H adsorbed as a single atom on Ru(0001) carrying 2.5 C5H4CH3 fragments/nm², lateral cell area: 1.59 nm²
functional: rev-vdW-DF2
smallest bond length between H of the adsorbate and Ru of the surface: 1.89 Å